First-principles data

Calculations on PbBeSSe (Pmm2) with PET-OMat-S (machine-learned potential) yield a formation energy of -0.46 eV/atom. Calculations on SnSiO4 (Cmmm) (under biaxial strain of +0.5% in the (010) plane) with GW (G0W0@PBE) yield a computed band gap of 3.96 eV. With GGA-PBE, we obtain for W2SO9 (Cmmm) (at p = 3 GPa) a volume of 13.2 Å³/atom. Calculations on Ni3Pd (Fm-3m) (at p = 7.5 GPa) with GGA-PBE yield a density of states within about 0.2 eV of the Fermi level of 1.509 states/eV per atom, a mean Fermi velocity of 2.501 10⁵ m/s, a spin polarisation near the Fermi level of -59.61 % and a largest spin moment on one atom of 0.628 μB.